GW (G0W0@PBEsol) gives beta-cristobalite SiO2 (space group I-42d) (+1.5% shear strain between [110] and [001]) a calculated VBM–CBM gap of 8.8 eV. As measured, unstrained SiO2 (amorphous, fused silica) has a band gap of 9.0 eV (298 K).

MACE-MPA-0 (machine-learned potential) gives Tl2SbBi (space group I-42d) a V/N of 40 Å³/atom.